Compound, Symmetry, Functional, Mean atomic volume of the structure optimised with a machine-learned potential and not with DFT [Å³/atom], MLFF formation energy E_form of the MLFF-optimised structure without DFT re-optimisation [eV per atom], "MLP-predicted formation energy with respect to competing phases for a structure relaxed by the MLP only, without DFT [meV atom⁻¹]"
cubic H3 Rh1 Sr1, "Pm-3m, #221", "a learned potential, on a structure that the potential relaxed and DFT didn't", 10.43, -0.540, 18